DFT results

r2SCAN shifted to the HSE06 gap run on monoclinic silver chromium hafnium sulfide AgCrHfS4 [Cm] finished: real part of the refractive index at 589 nm with the electric field 5° off the a axis = 3.22, refractive index at 589 nm nearly normal to the ab plane = 3.58, index of refraction for b-polarized light (589 nm) = 3.64
r2SCAN shifted to the HSE06 gap run on monoclinic CsBr2F7 [P21/c] finished: index of refraction for b-polarized light (589 nm) = 1.64, refractive index n for 589 nm light polarised normal to (001) = 1.67, refractive index along the a axis at 589 nm = 1.73